DFT results

Q: What does evGW0@r2SCAN give for La$_2$STeH$_2$ in P$\bar{3}$m1, trigonal ([1$\bar{1}$00] axis strained uniaxially by +3%)?
A: The theoretical smallest direct gap is 3.082 eV.

Q: What does DFT (PBEsol) give for PdGaF$_6$ in P$\bar{1}$, triclinic?
A: The formation energy is -1.87 eV/atom.

Task: estimate the DFT (PBEsol) result for Ag$_2$ZnSiO$_4$ in Pc, monoclinic (-1.6% biaxial strain parallel to (001)).
Answer: mean electron effective mass 0.31 m_e

Q: What does optB88-vdW give for C$_4$Cl$_6$Ge$_2$O$_4$Ru in P2$_1$/c, monoclinic (at p = 4 GPa) (remark: doubtful)?
A: The mean electron effective mass is 2.83 m_e.